- silyl-transfer reaction InF3 + SiH2Cl2 → In(SiHCl2)F2 + HF in the gas phase: CCSD(T)//ωB97X-D3(BJ) (remark: not checked against measurements) ΔH_r(T = 298 K) -1.8 kJ mol⁻¹
- gas-phase reaction HfCpCl3 + Si(NH2)(OSiH3)3 → Hf(NHSi(OSiH3)3)CpCl2 + HCl, second reactant: a molecular model of an amino group on oxide; surface modeled: silicon oxynitride: r2SCAN-D4//ωB97X-D3(BJ) (remark: not checked against measurements; the new group bends back onto the metal, which a surface may not allow) ΔH_r(T = 298 K) 55.1 kJ mol⁻¹
- gas-phase ligand exchange Ti(N(CH3)2)2Cl2 + Zn(C2H5)2 → Ti(N(CH3)2)2(C2H5)Cl + Zn(C2H5)Cl: ωB97M-V//ωB97X-D3(BJ) (remark: not checked against measurements) ΔH_r(T = 298 K) 22.3 kJ mol⁻¹, ΔG of reaction at 100 °C and 1 bar 24.3 kJ mol⁻¹, ΔG of reaction at 200 °C and 1 bar 24.8 kJ mol⁻¹, ΔG of reaction at 300 °C and 1 bar 25.3 kJ mol⁻¹, ΔG of reaction at 400 °C and 1 bar 25.8 kJ mol⁻¹
- the gas-phase protolysis Ga(CH3O)2(CH3) + CH3OH → Ga(CH3O)3 + CH4: CCSD(T)//ωB97X-D3(BJ) ΔH_r(T = 298 K) -52.7 kJ mol⁻¹